Computed values

formula  space group  case  method  result
YCr₂O₆  P3̄1m  Mn_Cr, 1-in-6 replacement  r²SCAN  cell parameter a 4.924 angstrom; c 4.814 angstrom; average bond length at the dopant site (6 nearest neighbors) 1.873 angstrom; atomic volume change ΔΩ/Ω0 -0.097 %
Zr₄N  -  (110) film, ~11 Å thick  GGA-PBEsol  cell parameter a 5.194 angstrom; b 6.497 angstrom; mean nearest-neighbour distance 2.189 angstrom; thickness excluding van der Waals radii 9.625 angstrom
Ra₂AuInO₄  P4/mmm  Pb_Au, 1-in-4 replacement  r²SCAN  cell parameter a 4.231 angstrom; c 8.791 angstrom; atomic volume change ΔΩ/Ω0 2.708 %
C15 ZrMo2  Fd-3m  Sc substituting for Zr, 1 in 8  r²SCAN  cell parameter a 7.594 angstrom; average bond length at the dopant site (16 nearest neighbors) 3.182 angstrom; atomic volume change ΔΩ/Ω0 -0.102 %
Ga₆PAs₅  P31m  -  r²SCAN  cell parameter a 6.874 angstrom; c 6.539 angstrom
Au5AgGa2  I4/mcm  Pd substituting for Ag, 1 in 4  r²SCAN  cell parameter a 7.070 angstrom; c 10.99 angstrom; average bond length at the dopant site (10 nearest neighbors) 2.839 angstrom; atomic volume change ΔΩ/Ω0 -0.482 %
Cs₅KBi₂  P6̄m2  Na_K, 1-in-4 replacement  r²SCAN  cell parameter a 6.534 angstrom; c 12.07 angstrom; average bond length at the dopant site (3 nearest neighbors) 3.670 angstrom; atomic volume change ΔΩ/Ω0 -1.017 %
Sc₂SeS  P6₃/mmc  P_Se, 1-in-8 replacement  r²SCAN  cell parameter a 3.717 angstrom; c 12.60 angstrom; average bond length at the dopant site (6 nearest neighbors) 2.672 angstrom; atomic volume change ΔΩ/Ω0 -0.383 %
MgRhSb  F4̄3m  In_Mg, 1-in-8 replacement  r²SCAN  cell parameter a 6.220 angstrom; average bond length at the dopant site (4 nearest neighbors) 2.672 angstrom; atomic volume change ΔΩ/Ω0 0.881 %
Ca₅Ir₂Bi  Fmmm  -  r²SCAN  cell parameter a 10.92 angstrom; b 10.92 angstrom; c 14.91 angstrom
TlInTiF₆  Cm  Cl_F (site 3 of 4), 1-in-24 replacement  HSE06  cell parameter a 10.04 angstrom; b 6.592 angstrom; c 5.226 angstrom; mean dopant–nearest-neighbour distance 2.534 angstrom; atomic volume change ΔΩ/Ω0 6.750 %
Si₃₅C₃₄O  P3  -  r²SCAN  cell parameter a 8.133 angstrom; c 12.65 angstrom
FeB4  Pnnm  Cr substituting for Fe, 1 in 8  r²SCAN  cell parameter a 4.542 angstrom; b 5.268 angstrom; c 2.983 angstrom; average bond length at the dopant site (12 nearest neighbors) 2.144 angstrom; atomic volume change ΔΩ/Ω0 0.501 %
Mo₃ReS₆Te₂  Pmm2  -  r2SCAN+D3(BJ)  cell parameter a 3.219 angstrom; b 12.94 angstrom; c 5.661 angstrom
BaPdN  P4₂/mmc  C_N, 1-in-8 replacement  r²SCAN  cell parameter a 3.915 angstrom; c 8.284 angstrom; average bond length at the dopant site (2 nearest neighbors) 1.905 angstrom; atomic volume change ΔΩ/Ω0 0.658 %
BaPd2Ga  R-3m  -  r²SCAN  cell parameter a 4.419 angstrom; c 16.77 angstrom; density ρ 7.377 g/cc; mean nearest-neighbour distance 2.773 angstrom; min. internuclear distance 2.599 angstrom